Computed values

Ru_2 on F-terminated TiN(111), F filling every site of the next N layer, lowest-energy isomer located, incl. any surface reaction
functional: r²SCAN+rVV10
remark: it reacts with the surface, and a lower structure may well be missing; an idealized termination
shortest Ru-Ru internuclear distance in the cluster: 2.57 Å
distance to the nearest surface F atom: 1.89 Å
Q_Bader of the cluster: -0.73 e
net spin magnetisation of the cluster by Hirshfeld partitioning: 0.0 μB
adhesion energy relative to the free cluster frozen in its supported geometry (positive = bound): 5.08 eV

a 4-atom Ru cluster on bare RuO2(110), lowest flat-lying form
functional: DFT-PBEsol
remark: the slab's magnetism may be an artefact
shortest Ru-Ru internuclear distance in the cluster: 2.22 Å
distance to the nearest surface O atom: 1.95 Å
Q_Bader of the cluster: 1.63 e
net spin magnetisation of the cluster by Hirshfeld partitioning: 1.7 μB
adhesion energy relative to the free cluster frozen in its supported geometry (positive = bound): 9.63 eV

clean MgO(100) surface with an adsorbed Ru_2 cluster, minimum-energy piled-up or vertical arrangement
functional: r²SCAN+rVV10
shortest Ru-Ru internuclear distance in the cluster: 2.14 Å
distance to the nearest surface O atom: 2.28 Å
Q_Bader of the cluster: -0.24 e
net spin magnetisation of the cluster by Hirshfeld partitioning: 3.9 μB
adhesion energy relative to the free cluster frozen in its supported geometry (positive = bound): 1.42 eV

Ru_2 cluster on uncovered β-Mo2N(001), most stable flat-lying geometry
functional: DFT-PBEsol
shortest Ru-Ru internuclear distance in the cluster: 2.46 Å
distance to the nearest surface N atom: 1.93 Å
Q_Bader of the cluster: -0.60 e
net spin magnetisation of the cluster by Hirshfeld partitioning: 0.0 μB
adhesion energy relative to the free cluster frozen in its supported geometry (positive = bound): 8.60 eV

a 4-atom Ru cluster on bare α-MoO3(010), lowest flat-lying form
functional: r²SCAN+rVV10
shortest Ru-Ru internuclear distance in the cluster: 2.40 Å
distance to the nearest surface O atom: 1.97 Å
Q_Bader of the cluster: 2.60 e
net spin magnetisation of the cluster by Hirshfeld partitioning: 0.0 μB
adhesion energy relative to the free cluster frozen in its supported geometry (positive = bound): 8.69 eV

cluster of 3 ruthenium atoms on the molybdenum (110) surface with half a monolayer of oxygen ordered (2×1) in threefold hollow sites, lowest-energy isomer located, incl. any surface reaction
functional: r²SCAN+rVV10
remark: it reacts with the surface, and a lower structure may well be missing
shortest Ru-Ru internuclear distance in the cluster: 2.80 Å
distance to the nearest surface Mo atom: 2.34 Å
Q_Bader of the cluster: -1.20 e
net spin magnetisation of the cluster by Hirshfeld partitioning: 0.0 μB
adhesion energy relative to the free cluster frozen in its supported geometry (positive = bound): 13.14 eV

a 6-atom Ru cluster on Cu(111), lowest heaped or upright form
functional: r²SCAN+rVV10
remark: its magnetic state differs between methods
shortest Ru-Ru internuclear distance in the cluster: 2.42 Å
distance to the nearest surface Cu atom: 2.47 Å
Q_Bader of the cluster: 0.11 e
net spin magnetisation of the cluster by Hirshfeld partitioning: 11.4 μB
adhesion energy relative to the free cluster frozen in its supported geometry (positive = bound): 11.36 eV

a 6-atom Ru cluster on bare wurtzite ZnO(10-10), lowest heaped or upright form
functional: r²SCAN+rVV10
shortest Ru-Ru internuclear distance in the cluster: 2.22 Å
distance to the nearest surface O atom: 2.14 Å
Q_Bader of the cluster: 0.92 e
net spin magnetisation of the cluster by Hirshfeld partitioning: 1.2 μB
adhesion energy relative to the free cluster frozen in its supported geometry (positive = bound): 7.21 eV

Ru_2 cluster adsorbed on Ti(0001), most stable flat-lying geometry
functional: DFT-PBEsol
remark: includes a change of the slab's own moment; the program warned about an electronic state; the slab's magnetism may be an artefact
shortest Ru-Ru internuclear distance in the cluster: 2.90 Å
distance to the nearest surface Ti atom: 2.25 Å
net spin magnetisation of the cluster by Hirshfeld partitioning: 0.0 μB
adhesion energy relative to the free cluster frozen in its supported geometry (positive = bound): 13.66 eV

2-atom Ru cluster on chlorinated monoclinic HfO2(-111), with 2.3 terminal Cl and 6.9 bridging Cl per nm², lowest-energy isomer located, incl. any surface reaction
functional: r²SCAN+rVV10
remark: may include a change of the surface itself; it reacts with the surface, and a lower structure may well be missing
shortest Ru-Ru internuclear distance in the cluster: 2.39 Å
distance to the nearest surface Cl atom: 2.26 Å
Q_Bader of the cluster: 0.41 e
net spin magnetisation of the cluster by Hirshfeld partitioning: 1.8 μB
adhesion energy relative to the free cluster frozen in its supported geometry (positive = bound): 4.86 eV

2-atom Ru cluster on Ru(0001), with a quarter layer of O in hcp hollows (2×2), lowest-energy isomer located, incl. any surface reaction
functional: r²SCAN+rVV10
remark: it reacts with the surface, and a lower structure may well be missing; the slab's magnetism may be an artefact
shortest Ru-Ru internuclear distance in the cluster: 2.44 Å
distance to the nearest surface O atom: 1.90 Å
Q_Bader of the cluster: 0.86 e
net spin magnetisation of the cluster by Hirshfeld partitioning: 1.0 μB
adhesion energy relative to the free cluster frozen in its supported geometry (positive = bound): 7.71 eV

Ru_6 cluster on monolayer MoSe2, minimum-energy piled-up or vertical arrangement
functional: r²SCAN+rVV10
remark: the program warned about an electronic state; its magnetic state differs between methods
shortest Ru-Ru internuclear distance in the cluster: 2.47 Å
distance to the nearest surface Se atom: 2.32 Å
Q_Bader of the cluster: 0.52 e
net spin magnetisation of the cluster by Hirshfeld partitioning: 9.3 μB
adhesion energy relative to the free cluster frozen in its supported geometry (positive = bound): 5.28 eV

clean ZrN(100) surface with an adsorbed Ru_2 cluster, minimum-energy piled-up or vertical arrangement
functional: r²SCAN+rVV10
remark: the program warned about an electronic state
shortest Ru-Ru internuclear distance in the cluster: 2.23 Å
distance to the nearest surface N atom: 2.00 Å
Q_Bader of the cluster: -1.00 e
net spin magnetisation of the cluster by Hirshfeld partitioning: 2.7 μB
adhesion energy relative to the free cluster frozen in its supported geometry (positive = bound): 4.78 eV

Ru_6 cluster on the clean α-Al2O3(0001) surface, most stable flat-lying geometry
functional: r²SCAN+rVV10
remark: the flat form isn't level
shortest Ru-Ru internuclear distance in the cluster: 2.32 Å
distance to the nearest surface O atom: 2.10 Å
Q_Bader of the cluster: -0.27 e
net spin magnetisation of the cluster by Hirshfeld partitioning: 7.8 μB
adhesion energy relative to the free cluster frozen in its supported geometry (positive = bound): 7.99 eV

Ru_2 cluster adsorbed on Ta(110), most stable flat-lying geometry
functional: r²SCAN+rVV10
shortest Ru-Ru internuclear distance in the cluster: 3.18 Å
distance to the nearest surface Ta atom: 2.41 Å
Q_Bader of the cluster: -1.83 e
net spin magnetisation of the cluster by Hirshfeld partitioning: 0.0 μB
adhesion energy relative to the free cluster frozen in its supported geometry (positive = bound): 12.47 eV